Simulation summary

## gaseous SiMe4, name: tetramethylsilane
binary-encounter-Bethe (BEB) theory on G0W0 levels//ωB97X-D3(BJ) results
remark: not checked against measurements
Maxwellian electron-impact ionization rate coefficient at Te = 2 eV: 2.9e-16 m³/s
Maxwellian electron-impact ionization rate coefficient at Te = 3 eV: 2.8e-15 m³/s
Maxwellian electron-impact ionization rate coefficient at Te = 5 eV: 2.1e-14 m³/s
Maxwellian electron-impact ionization rate coefficient at Te = 10 eV: 1.1e-13 m³/s

## gaseous RhH(CO), name: carbonylhydridorhodium
binary-encounter-Bethe (BEB) theory on G0W0 levels//ωB97X-D3(BJ) results
remark: not checked against measurements
Maxwellian electron-impact ionization rate coefficient at Te = 2 eV: 6.9e-16 m³/s
Maxwellian electron-impact ionization rate coefficient at Te = 3 eV: 4.1e-15 m³/s
Maxwellian electron-impact ionization rate coefficient at Te = 5 eV: 2e-14 m³/s
Maxwellian electron-impact ionization rate coefficient at Te = 10 eV: 8.6e-14 m³/s

## gaseous TiCl3(NH2), name: amidotrichlorotitanium
binary-encounter-Bethe (BEB) theory on G0W0 levels//ωB97X-D3(BJ) results
remark: not checked against measurements
Maxwellian electron-impact ionization rate coefficient at Te = 2 eV: 3e-16 m³/s
Maxwellian electron-impact ionization rate coefficient at Te = 3 eV: 2.9e-15 m³/s
Maxwellian electron-impact ionization rate coefficient at Te = 5 eV: 2.1e-14 m³/s
Maxwellian electron-impact ionization rate coefficient at Te = 10 eV: 1.1e-13 m³/s

## gaseous RhF(CO)3, name: tricarbonylfluororhodium
binary-encounter-Bethe (BEB) theory on G0W0 levels//ωB97X-D3(BJ) results
remark: not checked against measurements
Maxwellian electron-impact ionization rate coefficient at Te = 2 eV: 3.4e-16 m³/s
Maxwellian electron-impact ionization rate coefficient at Te = 3 eV: 2.7e-15 m³/s
Maxwellian electron-impact ionization rate coefficient at Te = 5 eV: 1.7e-14 m³/s
Maxwellian electron-impact ionization rate coefficient at Te = 10 eV: 9.4e-14 m³/s

## gaseous SiH2(nPr), name: dihydrido(propyl)silicon
binary-encounter-Bethe (BEB) theory on G0W0 levels//ωB97X-D3(BJ) results
remark: not checked against measurements
Maxwellian electron-impact ionization rate coefficient at Te = 2 eV: 4.5e-16 m³/s
Maxwellian electron-impact ionization rate coefficient at Te = 3 eV: 3.2e-15 m³/s
Maxwellian electron-impact ionization rate coefficient at Te = 5 eV: 2e-14 m³/s
Maxwellian electron-impact ionization rate coefficient at Te = 10 eV: 9.9e-14 m³/s

## gaseous SnF4(NCMe), name: (acetonitrile)tetrafluorotin
binary-encounter-Bethe (BEB) theory on Hartree-Fock orbitals with an ωB97M-V threshold results
remark: not checked against measurements; its ionization threshold is unsure
Maxwellian electron-impact ionization rate coefficient at Te = 2 eV: 3.9e-17 m³/s

## gaseous NbCl4(OtBu), name: (tert-butoxo)tetrachloroniobium
binary-encounter-Bethe (BEB) theory on Hartree-Fock orbitals with an ωB97M-V threshold results
remark: not checked against measurements
Maxwellian electron-impact ionization rate coefficient at Te = 2 eV: 3.3e-16 m³/s
Maxwellian electron-impact ionization rate coefficient at Te = 3 eV: 3.5e-15 m³/s
Maxwellian electron-impact ionization rate coefficient at Te = 5 eV: 2.8e-14 m³/s
Maxwellian electron-impact ionization rate coefficient at Te = 10 eV: 1.7e-13 m³/s

## gaseous NbF5(CO), name: carbonylpentafluoroniobium
binary-encounter-Bethe (BEB) theory on G0W0 levels//ωB97X-D3(BJ) results
remark: not checked against measurements
Maxwellian electron-impact ionization rate coefficient at Te = 2 eV: 2.8e-17 m³/s
Maxwellian electron-impact ionization rate coefficient at Te = 3 eV: 5.1e-16 m³/s
Maxwellian electron-impact ionization rate coefficient at Te = 5 eV: 6.2e-15 m³/s
Maxwellian electron-impact ionization rate coefficient at Te = 10 eV: 5e-14 m³/s

## gaseous WHCl3, name: trichlorohydridotungsten
binary-encounter-Bethe (BEB) theory on G0W0 levels//ωB97X-D3(BJ) results
remark: not checked against measurements
Maxwellian electron-impact ionization rate coefficient at Te = 2 eV: 4.4e-16 m³/s
Maxwellian electron-impact ionization rate coefficient at Te = 3 eV: 3.5e-15 m³/s
Maxwellian electron-impact ionization rate coefficient at Te = 5 eV: 2.3e-14 m³/s
Maxwellian electron-impact ionization rate coefficient at Te = 10 eV: 1.2e-13 m³/s

## gaseous RhCl(OH), name: chloro(hydroxo)rhodium
binary-encounter-Bethe (BEB) theory on Hartree-Fock orbitals with an ωB97M-V threshold results
remark: not checked against measurements
Maxwellian electron-impact ionization rate coefficient at Te = 2 eV: 1.6e-16 m³/s
Maxwellian electron-impact ionization rate coefficient at Te = 3 eV: 1.6e-15 m³/s

## gaseous Al(NEtMe)2, name: bis(ethylmethylamido)aluminium
binary-encounter-Bethe (BEB) theory on G0W0 levels//ωB97X-D3(BJ) results
remark: not checked against measurements
Maxwellian electron-impact ionization rate coefficient at Te = 2 eV: 1.2e-15 m³/s
Maxwellian electron-impact ionization rate coefficient at Te = 3 eV: 7.5e-15 m³/s
Maxwellian electron-impact ionization rate coefficient at Te = 5 eV: 4.2e-14 m³/s
Maxwellian electron-impact ionization rate coefficient at Te = 10 eV: 2e-13 m³/s

## gaseous RhI(CO)2, name: dicarbonyliodorhodium
binary-encounter-Bethe (BEB) theory on G0W0 levels//ωB97X-D3(BJ) results
remark: not checked against measurements
Maxwellian electron-impact ionization rate coefficient at Te = 2 eV: 8.6e-16 m³/s
Maxwellian electron-impact ionization rate coefficient at Te = 3 eV: 5.7e-15 m³/s
Maxwellian electron-impact ionization rate coefficient at Te = 5 eV: 3e-14 m³/s
Maxwellian electron-impact ionization rate coefficient at Te = 10 eV: 1.3e-13 m³/s

## gaseous Fe(cod), name: (1,5-cyclooctadiene)iron
binary-encounter-Bethe (BEB) theory on G0W0 levels//ωB97X-D3(BJ) results
remark: not checked against measurements; spin-contaminated
Maxwellian electron-impact ionization rate coefficient at Te = 2 eV: 1.9e-15 m³/s
Maxwellian electron-impact ionization rate coefficient at Te = 3 eV: 9.8e-15 m³/s
Maxwellian electron-impact ionization rate coefficient at Te = 5 eV: 4.8e-14 m³/s
Maxwellian electron-impact ionization rate coefficient at Te = 10 eV: 2.1e-13 m³/s

## gaseous SiH3(dmp), name: (3-dimethylaminopropyl)silane
binary-encounter-Bethe (BEB) theory on G0W0 levels//ωB97X-D3(BJ) results
remark: not checked against measurements
Maxwellian electron-impact ionization rate coefficient at Te = 2 eV: 5.3e-16 m³/s
Maxwellian electron-impact ionization rate coefficient at Te = 3 eV: 4.3e-15 m³/s
Maxwellian electron-impact ionization rate coefficient at Te = 5 eV: 2.9e-14 m³/s
Maxwellian electron-impact ionization rate coefficient at Te = 10 eV: 1.5e-13 m³/s

## gaseous BH(NH2), name: amidohydridoboron
binary-encounter-Bethe (BEB) theory on G0W0 levels//ωB97X-D3(BJ) results
remark: not checked against measurements
Maxwellian electron-impact ionization rate coefficient at Te = 2 eV: 2.8e-16 m³/s
Maxwellian electron-impact ionization rate coefficient at Te = 3 eV: 1.7e-15 m³/s
Maxwellian electron-impact ionization rate coefficient at Te = 5 eV: 8.8e-15 m³/s
Maxwellian electron-impact ionization rate coefficient at Te = 10 eV: 4e-14 m³/s

## gaseous CoCl(OH), name: chloro(hydroxo)cobalt
binary-encounter-Bethe (BEB) theory on Hartree-Fock orbitals with an ωB97M-V threshold results
remark: not checked against measurements
Maxwellian electron-impact ionization rate coefficient at Te = 2 eV: 1.1e-16 m³/s
Maxwellian electron-impact ionization rate coefficient at Te = 3 eV: 1.1e-15 m³/s
Maxwellian electron-impact ionization rate coefficient at Te = 5 eV: 8.5e-15 m³/s
Maxwellian electron-impact ionization rate coefficient at Te = 10 eV: 4.8e-14 m³/s